First-principles data

Experimentally, Cs2CdSn3Se8 (P212121) has a band gap of 2.16 eV (orthorhombic). Cs2CdSn3Se8 (P212121) (on the r2SCAN+rVV10 structure) was studied in G0W0@r2SCAN, plus r2SCAN's shift by spin-orbit coupling, where its calculated band gap equals 2.39 eV.
Within AM05, In2Li2SiSe6 (Cc) is found to have an energy of formation of -0.74 eV/atom.